Computed values

[DFT (r2SCAN)] HfSc2C2O [P-3m1, #164]: volumetric mass density = 7.03 g/cm3, formation energy ΔEcp relative to the most competing phases = 20 meV per atom, cohesion energy = 7.20 eV per atom, N(EF) = 0.10 per eV per atom
[DFT (r2SCAN)] PtW5C4 [P-6m2, #187]: volumetric mass density = 16.83 g/cm3, formation energy ΔEcp relative to the most competing phases = 27 meV per atom, cohesion energy = 7.76 eV per atom, N(EF) = 0.21 per eV per atom
[DFT (r2SCAN)] CeHfGeO6 [P312]: volumetric mass density = 7.15 g/cm3, formation energy ΔEcp relative to the most competing phases = 143 meV per atom, cohesion energy = 6.46 eV per atom
[r2SCAN+U] W2SrO6 [C2/m, #12]: volumetric mass density = 7.07 g/cm3, formation energy ΔEcp relative to the most competing phases = 80 meV per atom
[DFT (r2SCAN)] Nd2LiO3 [Pmmn, #59]: volumetric mass density = 6.52 g/cm3, formation energy ΔEcp relative to the most competing phases = 135 meV per atom, N(EF) = 0.25 per eV per atom
[r2SCAN+rVV10] Cu2BaGeTe4 [Ama2, #40]: volumetric mass density = 5.86 g/cm3, formation energy ΔEcp relative to the most competing phases = 99 meV per atom, cohesion energy = 3.59 eV per atom
[r2SCAN+U+rVV10] V2B3N2F7 [P312, #149]: volumetric mass density = 2.72 g/cm3, formation energy ΔEcp relative to the most competing phases = 33 meV per atom
[DFT (r2SCAN)] ordered Rb0.5Na0.5AlC2N4 [P4122, #91]: volumetric mass density = 2.19 g/cm3, formation energy ΔEcp relative to the most competing phases = 20 meV per atom, cohesion energy = 5.45 eV per atom
[DFT (r2SCAN)] KNb3C2S2 [P63/mmc]: volumetric mass density = 5.42 g/cm3, formation energy ΔEcp relative to the most competing phases = 127 meV per atom, cohesion energy = 6.08 eV per atom, N(EF) = 0.31 per eV per atom
[r2SCAN+U] MoF3 [P6322, #182]: volumetric mass density = 4.68 g/cm3, formation energy ΔEcp relative to the most competing phases = 9 meV per atom [lab value: MoF3 (VF3 type, rhombohedral, R-3c): density = 4.64 g/cm³ (powder, directly observed density, not X-ray)]
[DFT (r2SCAN)] VPd2 [Immm]: volumetric mass density = 10.12 g/cm3, formation energy ΔEcp relative to the most competing phases = -48 meV per atom, cohesion energy = 4.60 eV per atom, N(EF) = 0.63 per eV per atom
[DFT (r2SCAN)] CsZnAl2As3 [P42/mmc]: volumetric mass density = 4.48 g/cm3, formation energy ΔEcp relative to the most competing phases = 46 meV per atom, cohesion energy = 3.16 eV per atom
[DFT (PBEsol)] Ga2BaH [P3m1, #156]: volumetric mass density = 5.64 g/cm3, formation energy ΔEcp relative to the most competing phases = 87 meV per atom, N(EF) = 0.56 per eV per atom
[DFT (r2SCAN)] AlMo2Ge3 [C2, #5]: volumetric mass density = 8.04 g/cm3, formation energy ΔEcp relative to the most competing phases = 59 meV per atom, cohesion energy = 4.56 eV per atom, N(EF) = 0.44 per eV per atom
[r2SCAN+U] Ti5K2O11 [C2/m, #12]: volumetric mass density = 3.31 g/cm3, formation energy ΔEcp relative to the most competing phases = 24 meV per atom
[DFT (r2SCAN)] ScZrNb2N4 [R-3m]: volumetric mass density = 7.05 g/cm3, formation energy ΔEcp relative to the most competing phases = 124 meV per atom, cohesion energy = 6.85 eV per atom, N(EF) = 0.33 per eV per atom